Ca2HfO10PbSi2 (P-1, no. 2), Va_O⁰ defect, at the O-rich extreme by DFT-r2SCAN => E_f 2.11 eV
NTa3Zn (Cmcm, no. 63), Va_N⁰ defect, at the N-rich extreme by DFT-r2SCAN => E_f 3.33 eV
Cu3Mn4NaO12 (Im-3, no. 204), Va_O⁰ defect, at the O-rich extreme by DFT-r2SCAN => E_f 2.28 eV
Cd5Hg4S8Te2Zn (C2, no. 5), Va_Cd⁰ defect, at the Cd-rich extreme by r²SCAN+rVV10 => E_f 3.09 eV
Au2BiTh5 (I4/mcm, no. 140), Va_Bi⁰ defect, at the Bi-rich extreme by r²SCAN+rVV10 => E_f 3.18 eV
Cr4La7O24Ru4Sr (Pm, no. 6), Va_O⁰ defect, at the O-rich extreme by DFT-r2SCAN => E_f 3.96 eV
Cs8I6Pd (Fm-3m, no. 225), Va_I⁰ defect, at the I-rich extreme by r²SCAN+rVV10 => E_f 3.66 eV
Ag2MgSSe3Si (Cm, no. 8), Va_Ag⁰ defect, at the Ag-rich extreme by DFT-r2SCAN => E_f 0.57 eV
B12CeIn9O36Sc2 (P3, no. 143), Va_O⁰ defect, at the O-rich extreme by DFT-r2SCAN => E_f 5.54 eV
N8Nb3Zr5 (Im-3m, no. 229), Va_N⁰ defect, at the N-rich extreme by DFT-r2SCAN => E_f 0.57 eV
Al12BaCd4S21 (Fmm2, no. 42), Va_Cd⁰ defect, at the Cd-rich extreme by DFT-r2SCAN => E_f -0.20 eV
GeTa2Te4 (P21/c, no. 14), Va_Ge⁰ defect, at the Ge-rich extreme by r²SCAN+rVV10 => E_f 1.42 eV
Hf4Ge2N3 (P63/mmc), neutral Ge vacancy, Ge-rich by DFT-r2SCAN => E_f 0.54 eV
Pb2BiIr3O11 (Pn-3), neutral O vacancy, O-rich by DFT-r2SCAN => E_f 0.16 eV
K2O6PaSb (Fm-3m, no. 225), Va_O⁰ defect, at the O-rich extreme by DFT-r2SCAN => E_f 4.16 eV
Be2Pt3Th (P6/mmm, no. 191), Va_Pt⁰ defect, at the Pt-rich extreme by DFT-PBEsol => E_f 2.89 eV
CsCu2VTe4 (Pma2), neutral Cu vacancy, Cu-rich by DFT-r2SCAN => E_f 0.98 eV
K2Pb2O3 (I213), neutral Pb vacancy, Pb-rich by DFT-r2SCAN => E_f 3.64 eV
FeAlN2 (I-42d), neutral Al vacancy, Al-rich by DFT-r2SCAN => E_f 7.92 eV
Mo7O24P6 (P-1, no. 2), Va_Mo⁰ defect, at the Mo-rich extreme by r²SCAN+U => E_f -0.53 eV
Ni2Pt (I41/amd, no. 141), Va_Ni⁰ defect, at the Ni-rich extreme by DFT-r2SCAN => E_f 1.11 eV
MnO6Sr2Ti (P4/mbm, no. 127), Va_O⁰ defect, at the O-rich extreme by DFT-r2SCAN => E_f 1.83 eV
Al5Co3MnNi (R3m, no. 160), Va_Mn⁰ defect, at the Mn-rich extreme by DFT-r2SCAN => E_f -0.22 eV
As2Ca3Ga2S2 (P63/mmc, no. 194), Va_S⁰ defect, at the S-rich extreme by DFT-r2SCAN => E_f 5.33 eV